Simulation summary

- Σ3(112) iridium grain boundary with chlorine segregated to interstitial site 1: r²SCAN grain boundary expansion 1.60 Å, specific resistance AR 0.962 fΩ m²
- Σ27(115) grain boundary in Cu with C at both interstitial site 1 and the loose substitutional site: r²SCAN grain boundary expansion 1.18 Å, specific resistance AR 0.762 fΩ m²
- vacancy-containing (112̄3) GB in Ru (tight site vacant): r²SCAN grain boundary expansion 0.273 Å, specific resistance AR 0.792 fΩ m²
- Ru (101̄3) GB with O_i (site 1) + C_Ru (loose site) + S_Ru (tight site): r²SCAN grain boundary expansion 1.88 Å, specific resistance AR 1.365 fΩ m²